Computed values

Compound & Space group & System & Theory & Remark & Result \\
\hline
ordered Si$_{0.5}$Ge$_{0.5}$ & P6$_3$/mmc & - & GFN1-xTB (tight binding) & - & DOS within ~0.2 eV of E$_F$ 0.492 states/eV per atom; average electron speed at the Fermi level 6.308 10⁵ m/s; Hill shear modulus 35.67 GPa; isotropic Young's modulus in the Voigt–Reuss–Hill (VRH) scheme 96.08 GPa; ΔE relative to P3m1 369.0 meV/atom \\
ScBi$_2$FeO$_6$ & R3 & -1.5% [0001] uniaxial strain & DFT-PBEsol & not the ground state & average transverse strain 0.263 % \\